[r²SCAN] HfN in Fm-3m, no. 225, Cr_{i} migration: Bader charge on Cr in the most stable configuration = 0.46 e, local magnetic moment on Cr in the most stable configuration = 0 Bohr magnetons, relaxation volume Ω_rel of the lowest-energy state = 18.5 Å3, shortest Cr–N interatomic distance in the most stable configuration = 1.94 Å, shortest Cr–Hf interatomic distance in the most stable configuration = 2.09 Å